First-principles data

Compound; Case; Theory; Remark; Result
reaction Ru(acac)3* → Ru(CH3C(O)CHC(CH2)O)(acac)2* + H* on Ru(10-15) predosed with 5.9 Si per nm²; 1.69 nm² cell, acac: acetylacetonate; harmonic transition-state theory on RPBE//rev-vdW-DF2; may be too fast, as any rise to the separated fragments isn't counted; log10 of the reaction probability per gas-surface collision at 300 °C -24.0
reaction RhCp(CO)2* → Rh(CO)2* + (Cp)* on Rh(211) precovered with 1.7 (Cp) per nm²; 1.78 nm² cell; harmonic transition-state theory on rev-vdW-DF2; "this method missed its lab check on clean surfaces' barriers; the layer rearranges into a higher form than its reference, and a lower one may exist; the search may have missed a lower arrangement of the layer; may be too fast, as any rise to the separated fragments isn't counted"; log10(sr) at 300 °C, with sr the reactive sticking coefficient without blocking by the layer 0.0
dissociation of adsorbed N2H4 into adsorbed NH2NH and H on CO-precovered Mo(321) (9.0 CO per nm²); 1.11 nm² cell; harmonic transition-state theory on optB88-vdW//rev-vdW-DF2; "the same calculation in rev-vdW-DF2 missed its lab check on clean surfaces' barriers; the layer has a lower arrangement that the search missed; counts from the reactant's rearranged layer; the search may have missed a lower arrangement of the layer; any barrier to entering the layer is left out"; log10(sr) at 300 °C, with sr the reactive sticking coefficient without blocking by the layer 0.0